Computed values

TM predicts that CrFBr2 (Immm) (with the lattice vectors of CrFCl2) has a net magnetic moment μ of 0.8 μ_B/atom.

PBEsol gives Co2Ni3Pt5Cu6 (P1) (47% unlike-species pairs, P1 ordering) a net magnetic moment μ of 0.4 μ_B/atom.

vdW-DF2 gives PuCoC2 (Amm2) (under biaxial strain of +0.75% in the (001) plane) a net magnetic moment μ of 1.2 μ_B/atom.

PBEsol gives Fe6InSi (R-3m) (ferromagnetic configuration) a net magnetic moment μ of 1.4 μ_B/atom.

HSE06 gives Ca2CoZnO2S2 (P3m1) a net magnetic moment μ of 0.4 μ_B/atom.

PBEsol gives Fe5Co (P2/m) a net magnetic moment μ of 2.2 μ_B/atom.

r2SCAN predicts that CrCu3 (I4/mmm) has a net magnetic moment μ of 0.0 μ_B/atom.

HSE06 predicts that CrPSiO (Pmc21) (90° spin spiral) has a net magnetic moment μ of 0.0 μ_B/atom.

HSE06 predicts that Ti2CoPd3Ge3 (Amm2) has a net magnetic moment μ of 0.4 μ_B/atom.

mBEEF gives AmOCl (P4/nmm) a net magnetic moment μ of 2.0 μ_B/atom.

N12 predicts that MnPt6Ni5 (Immm) has a net magnetic moment μ of 0.7 μ_B/atom.

PBEsol gives MnCdGe2As4 (I-4) a net magnetic moment μ of 0.6 μ_B/atom.

EV93 predicts that VNbO4 (Cmm2) (uud state) has a net magnetic moment μ of 0.1 μ_B/atom.

PBEsol predicts that MgV3N (Pm-3m) has a net magnetic moment μ of 0.1 μ_B/atom.

PBEsol+SOC gives GdSc2ZnN (P4/mmm) a net magnetic moment μ of 1.5 μ_B/atom.

r2SCAN gives Fe4NiGa2 (R-3m) (under biaxial strain of +0.75% in the (0001) plane) a net magnetic moment μ of 1.4 μ_B/atom.

r2SCAN gives Co4Pd5PtNi2 (P1) (25% unlike-species pairs, P1 ordering) a net magnetic moment μ of 1.0 μ_B/atom.

r2SCAN gives Co2RuNi2Al5 (P4mm) (ε = -4.5% along [001], all other strain components zero) a net magnetic moment μ of 0.1 μ_B/atom.

HSE12 gives TiHf2VO8 (C222) (under biaxial strain of +2% in the (100) plane) a net magnetic moment μ of 0.1 μ_B/atom.

SCAN+rVV10 gives KMnCl3 (Pm-3m) a net magnetic moment μ of 0.0 μ_B/atom.

r2SCAN gives Sc3Ag3VS8 (R-3m) a net magnetic moment μ of 0.1 μ_B/atom.

r2SCAN predicts that Sc2MnTiO6 (R3) has a net magnetic moment μ of 0.5 μ_B/atom.

r2SCAN gives CoNi (Pmma) (at 10 GPa) a net magnetic moment μ of 1.3 μ_B/atom. Experimentally, Co0.5Ni0.5 (alloy, fcc, Fm-3m) at ambient pressure has a saturation moment per atom of 1.173 μB (298 K).

LDA gives orthorhombic SrCuO2 a net magnetic moment μ of 0.0 μ_B/atom.

PBEsol predicts that Mn3AlB4 (Pmmm) (under biaxial strain of +1% in the (001) plane) has a net magnetic moment μ of 0.3 μ_B/atom.

PBEsol gives MnCoPtAl (F-43m) (under biaxial strain of +1% in the (110) plane) a net magnetic moment μ of 1.2 μ_B/atom.

PBEsol gives Fe4CuPd2Ni (P4/mmm) a net magnetic moment μ of 1.5 μ_B/atom.

r2SCAN predicts that Mn8Co10NiPd (I4/mmm) (P = 5 GPa) has a net magnetic moment μ of 1.9 μ_B/atom.

GAM gives Sc3Cu4 (I4/mmm) (under biaxial strain of +0.8% in the (001) plane) a net magnetic moment μ of 0.1 μ_B/atom.

r2SCAN predicts that FeMn2Pt3 (P3m1) (remark: not the ground state) has a net magnetic moment μ of 1.9 μ_B/atom.

MS1 predicts that Ti2Cd (P63/mmc) has a net magnetic moment μ of 0.7 μ_B/atom.

HSEsol predicts that Nb2VPt (P42/mmc) (ferromagnetic configuration) has a net magnetic moment μ of 0.2 μ_B/atom.